{"compound": "wurtzite AlN", "system": "substitutional chromium impurity at the aluminum site (Cr_{Al}), charge -1, spin 2, about C3v symmetry, nucleus: Cr with 4 N at 2.03 to 2.07 Å, part of the defect and with the most spin", "method": "PBEsol on HSE06 geometries", "remark": "transition-metal guests' couplings missed their lab check; the orbital term is left out, and may be large", "A_iso(⁵³Cr) [MHz]": 18.8, "anisotropic hyperfine constant b of ⁵³Cr (A∥ = a + 2b) [MHz]": 5.78}